Computed values

Compound & Case & Theory & Remark & Stable charge state across the a-In3GaZn2O8 band gap [e] \\
\hline
an O vacancy with added H near the interface of amorphous Al2O3 on amorphous In3GaZn2O8 & 0.4 Å into the amorphous In3GaZn2O8 from interface 1 & HSE06 hybrid DFT & one site in one model; shallow levels aren't counted; the passivant doesn't stay bonded at the defect; its depth differs with its charge & 3 \\
vacant O site near the boundary between non-crystalline HfO2 and non-crystalline In3GaZn2O8 & interface 2, depth 3.9 Å into a-In3GaZn2O8, 4 indium neighbors & HISS & one site in one model; shallow levels aren't counted; the defect moves or rebonds away from this site; a lower structure may be missing & 2 \\